Computed values

Within RPBE, Sn diffusion along the Σ3 (112)[1-10] symmetric tilt grain boundary in bcc Mo (remark: the same calculation in r2SCAN missed its lab check) is found to have a migration barrier of the pair of substitutional Sn and a vacancy on Mo sites (along [1-10]) of 1.68 eV and a migration barrier of the pair of substitutional Sn and a vacancy on Mo sites (along [11-1]) of 1.42 eV.